Formula & Space group & Case & Method & Aggregate shear-wave velocity V$_S$ [km/s] & Θ$_D$ (elastic) [K] \\
\hline
ordered In$_{0.5}$Ga$_{0.5}$P$_{0.5}$As$_{0.5}$ & Pmm2 & 1/1 SL & r²SCAN & 2.819 & 322.7 \\
ordered AlSb$_{0.5}$As$_{0.5}$ & P-4m2 & 1/1 SL & GGA-PBEsol & 2.907 & 322.0 \\
BiBa$_4$Sb & I4mm & 1/1 SL & WC & 1.667 & 159.1 \\
Ba2AgAuBi2 & P-6m2 & 1 + 1 superlattice & RPBE & 1.620 & 163.1 \\
ordered InI$_{0.5}$Br$_{0.5}$ & Amm2 & 1/1 SL & GGA-PBEsol & 1.322 & 137.5 \\
ordered In$_{0.5}$Ga$_{0.25}$Al$_{0.25}$Sb$_{0.5}$As$_{0.5}$ & Pmm2 & 2/2 SL & PET-MAD-S 1.6 (machine-learned potential) & 2.251 & 244.2 \\
Ga$_3$Al$_3$P$_4$As$_2$ & Cm & 1/1 SL & GFN1-xTB (tight binding) & 3.134 & 369.6 \\